Crystal; Symmetry; Functional; Remark; Formation energy referenced to the C2/m phases of Pb6S5Te and Pb6S5Se [meV/atom]
Pb12S10TeSe; C2/m; r²SCAN+rVV10; doubtful: it includes the strain energy of another functional's geometry; 0.484